According to r2SCAN+rVV10+SOC, a substitutional Ga impurity at the Au site (GaAu) in Au4Cu4Ge (I4/mmm, No. 139) (1/12 substitution) (remark: doubtful: it includes the strain energy of another functional's geometry) has a substitution energy of -0.32 eV.

According to MGGAC, the neutral Mg vacancy (VMg) (site 2 of 3) in Mg3Cd2HgS6 (Cm, No. 8) (calculated in a cell of 36 atoms) has a total magnetization of the cell of 1.995 Bohr magnetons and a largest on-site spin moment of 0.257 Bohr magnetons.

According to rev-vdW-DF2, HfZr2S2Te2Se2 (Cm) has a N(E) within ~0.4 eV of E_F of 0.221 states/eV per atom.

At the HISS level, YScGe4 (P2/c) (remark: doubtful: it includes the strain energy of another functional's geometry) shows a mixing enthalpy with respect to I41/amd YGe2 and I41/amd ScGe2 of 19.33 meV per atom.

At the r2SCAN meta-GGA level, a substitutional Se impurity at the Cl site (SeCl) (2-fold site) in tetragonal perovskite cesium strontium chloride (1/18 substitution) shows a substitution energy of 3.25 eV.

According to r2SCAN+rVV10, Ag substituting for V in ilmenite-type CuVO3 (R-3) (1 in 8) (remark: doubtful: the moment doesn't fit the electron count, so bands are partly filled on this k-mesh) has a total magnetization of the cell of 0.729 Bohr magnetons and a largest on-site spin moment of 0.484 Bohr magnetons.

According to DFT (PBEsol), Sr substituting for K (next to 3 Bi and 6 K) in RbK2Bi (P-6m2) (1 in 12) (remark: doubtful: the moment doesn't fit the electron count, so bands are partly filled on this k-mesh) has a theoretical energy separation between the highest filled and lowest empty states of 0.000 eV.

At the WC level, In2GaAlN4 (Amm2, No. 38) shows a theoretical largest spacing between adjacent energy levels near the Fermi level of 0.694 eV and a theoretical energy separation between the highest filled and lowest empty states of 0.694 eV.

According to r2SCAN meta-GGA, a (1 0 0)-oriented Sc6Zr2O surface (C2/m, No. 12) (11.6-Å-thick slab) has an average nearest-neighbour interatomic distance of 2.580 Å, a film thickness (nucleus to nucleus) of 9.583 Å and a smallest interatomic separation of 2.176 Å.

According to DFT (PBEsol), a (1 1 0)-oriented Hf2MoRu surface (P4/mmm, No. 123) (4.6-Å-thick slab) has a N(E) within ~0.2 eV of E_F of 1.060 states/eV per atom.

At the PET-OMat-S (machine-learned potential) level, a neutral Ga-on-In antisite (site 2 of 3) in In2GaPAs2 (P1) (36-atom cell, from the pure elements) shows a formation energy of -0.13 eV.

According to DFT (PBEsol), a substitutional La impurity at the Ba site (LaBa) in double perovskite Ba2NiOsO6 (1/8 substitution) has a N(E) within ~0.4 eV of E_F of 0.464 states/eV per atom, a spin polarisation near the Fermi level of 41.43 %, a total magnetization of the cell of 16.37 Bohr magnetons and a largest on-site spin moment of 1.623 Bohr magnetons.